DFT results

Q: What does r²SCAN+rVV10 give for BeGeSb2 [I-42d] (remark: without spin-orbit coupling)?
A: The calculated electronic band gap is 0.18 eV.

Task: estimate the r²SCAN+rVV10 result for CuGaTeS [Cc].
Answer: largest principal value of the r2SCAN BTE lattice thermal conductivity tensor at 300 K 9.90 W/m-K

Task: estimate the r²SCAN+U result for pseudobrookite-type CoO5Ti2.
Answer: magnetization M 0.00 μ_B/atom

Task: estimate the r²SCAN+rVV10 result for Dy3In3Pd2 [Cmcm].
Answer: second-highest principal plasma energy divided by the highest 0.72, fraction of incident solar radiation absorbed by a flat surface 40 %, visible light transmittance of a film 200 nm thick 0.00 %, plasmonic quality factor −ε1/ε2 at 555 nm 0.26, reflectance at 555 nm 51 % and reflectance difference between polarizations at 555 nm 18 points

As measured, IRb (Fm-3m) has a shear modulus of 4.9 GPa (polycrystal, 298 K) and a Young's modulus of 13 GPa (polycrystal, 298 K).
Task: estimate the r²SCAN+rVV10 result for B1 IRb.
Answer: elastic shear modulus 6 GPa and tensile modulus 15 GPa

Task: estimate the r²SCAN+rVV10 result for a (100)-oriented surface of double perovskite LiO6ReSr2 [I4/m].
Answer: E_surf 0.93 J/m2

Q: What does r²SCAN+U give for a (001)-oriented surface of Cr8O21 [P-1]?
A: The E_surf is 0.35 J/m2.

Q: What does r²SCAN+U give for MnO8P2SrZn [P-1]?
A: The elastic shear modulus is 39 GPa and the tensile modulus is 102 GPa.